Calculated properties

Crystal & Space group & Case & Functional & Remark & Barrier to splitting gaseous H2 in r2SCAN [eV] & Energy of H2's fragments side by side in r2SCAN [eV] & Transition-state energy for splitting H2 in r2SCAN [eV] \\
\hline
Ga4As3N & P-43m & (110) surface & r2SCAN & on the GaAs2 side of (110), next to As and Ga & 0.505 & -0.05 & 0.51 \\